r²SCAN on HSE06 geometries predicts that Mn on the Al site in aluminum nitride (AlN) (charge +1, spin 3/2, about Cs symmetry, nucleus: Al with 4 N at 1.87 to 1.94 Å, 3.11 Å from the atom with the most spin, mean of 2 alike) has a quadrupole coupling eQVzz/h of ²⁷Al of 4.33 MHz and a net spin on the atom (in its Voronoi cell) of 0.009 electrons.

r2SCAN predicts that a suspended (0001)-oriented film, 0.52 nm in thickness, of Al3Pt2 (P-3m1) (slab of 5 atomic layers cleaved to leave Al 0.97 Å above the underlying Pt plane on each face) (remark: not checked against measurements) has an excess energy over the bulk crystal (0 K) of 0.602 eV/atom and an excess energy per nominal surface area (0 K) of 1.57 J/m².

r2SCAN gives the 11 O atoms (those within 4 Å of the defect) at an O vacancy (charge +2; the missing O was bonded to 3 In and 1 Zn; nearest metals Zn at 2.1 Å, In at 2.2 Å, In at 2.4 Å, In at 2.6 Å and In at 3.5 Å) in amorphous mixed oxide of indium, gallium and zinc in the atomic proportions 2:1:3 (remark: not checked against measurements; a learned potential made the glass; includes a lasting rearrangement of the glass; without the cell's charged background, about 0.2 eV higher per unit of positive charge) a mean initial-state O 1s binding-energy shift (relative to the same atoms without the defect) of 0.17 eV.

HSE06 predicts that N on O's site with added H near the interface of amorphous Al2O3 on amorphous In3GaZn2O8 (0.1 Å into the amorphous In3GaZn2O8 from interface 1) (remark: one site in one model; the passivant doesn't stay bonded at the defect; its depth differs with its charge; this method missed its lab check) has an isotropic N-14 hyperfine coupling of the atom with the most spin (charge state +4) of 30.0 MHz.

LAK ΔSCF on r²SCAN geometries predicts that an In atom (with a share of the trapped electrons; neighbours O at 2.09, 2.13, 2.24 and 2.31 Å; nearest metal Ga at 2.95 Å; 2.21 Å from the defect) at an O vacancy holding one H (charge -1; as H on metal; the missing O was bonded to 4 In; nearest metals In at 2.1 Å, In at 2.2 Å, In at 2.3 Å, In at 2.4 Å and Ga at 2.7 Å) in a-In-Ga-O (cation ratio In:Ga = 2:1) (remark: not checked against measurements; a learned potential made the glass; it may ionize in a larger cell; metals trap two of the electrons, and in HSE06 such forms are almost never as stable as charge +1; without the cell's charged background, about 0.2 eV higher per unit of positive charge) has a core-level In 3d binding-energy shift (relative to its element's mean in the defect-free film) of -0.76 eV.

PBEsol on r²SCAN geometries gives Pd at an Ru site in a-Ru50Zr50 (arithmetic mean over sites) (remark: not checked against measurements; a learned potential made the glass) a substitution energy (against bulk Pd and bulk Ru) of -0.70 eV.

LC-ωPBE-D3(BJ)/SMD//B3LYP-D4 gives acid hydrolysis of the Si–H bond in Si(OH)3-H by aqueous H3O⁺ (3 additional explicit water molecules, 1 M etchant, associative mechanism) (remark: this method missed its lab check; probably too high, as the hydronium must stay beside the bond) a Gibbs energy of the reactant complex relative to the separated reactants (25 °C) of 30.7 kJ/mol, a Gibbs energy of the first intermediate relative to the separated reactants (adduct, 25 °C) of 68.7 kJ/mol, a Gibbs energy of the second intermediate relative to the separated reactants (adduct, 25 °C) of 66.6 kJ/mol and a Gibbs energy of the third transition state relative to the separated reactants (Si-H breaks and 2 H transfers, 25 °C) of 122.7 kJ/mol.

PBEsol on r²SCAN geometries gives iridium interstitial in amorphous LaAlO3 (q = +2 e, Fermi level in mid-gap, arithmetic mean over the global-minimum sites of the cells) (remark: not checked against measurements; a learned potential made the glass) a solution energy (against bulk Ir) of 3.35 eV and a solution energy (against a free Ir atom) of -5.02 eV.